Computed values

According to ωB97M-V//ωB97X-D3(BJ), gaseous ZrF2(NMe2)2 (name: bis(dimethylamido)difluorozirconium) has an energy change of the cation on relaxation from the neutral geometry of -0.71 eV. According to ωB97M-V//ωB97X-D3(BJ), gaseous GaCl2(NEt2) (name: dichloro(diethylamido)gallium) has an energy change of the cation on relaxation from the neutral geometry of -0.45 eV. According to ωB97M-V//ωB97X-D3(BJ), gaseous AlBr3(OMe2) (name: tribromo(dimethyl ether)aluminium) has an energy change of the cation on relaxation from the neutral geometry of -0.73 eV. At the ωB97M-V//ωB97X-D3(BJ) level, gaseous Hf(NCO)3 (name: tris(isocyanato)hafnium) shows an energy change of the cation on relaxation from the neutral geometry of -0.41 eV and an energy of the relaxed anion relative to the anion at the neutral geometry of -0.06 eV. According to ωB97M-V//ωB97X-D3(BJ), gaseous LuOCl (name: chlorooxolutetium) has an energy change of the cation on relaxation from the neutral geometry of -0.51 eV and an energy of the relaxed anion relative to the anion at the neutral geometry of -0.11 eV. According to ωB97M-V//ωB97X-D3(BJ), gaseous CF3SF5 (name: trifluoromethylsulfur pentafluoride) has an energy change of the cation on relaxation from the neutral geometry (cation consists of weakly bound fragments) of -3.34 eV. According to ωB97M-V//ωB97X-D3(BJ), gaseous ZrCl4(C2H4) (name: tetrachloro(ethylene)zirconium) (remark: DFT may falsely share the charge between the ion's pieces) has an energy change of the cation on relaxation from the neutral geometry (cation consists of weakly bound fragments) of -1.04 eV. According to ωB97M-V//ωB97X-D3(BJ), gaseous BCl2(NH3) (name: amminedichloroboron) has an energy change of the cation on relaxation from the neutral geometry of -1.26 eV.